Task: estimate the DD-r2SCAN + one-dimensional multiphonon theory with HSE06 coupling result for interstitial F in monoclinic HfO2 in P21/c (net spin 2 μB at charge +1 and 1 μB at charge 0, in a metastable form at charge 0) (remark: the same atoms are lower as another defect; the host also self-traps holes; from an extrapolated curve; near or past the s-wave limit, so it only shows fast capture; such values missed their lab check badly, and real capture can be far faster).
Answer: direct non-radiative multiphonon capture cross-section for holes at room temperature, defect initially in charge state 0 3.2e-14 cm²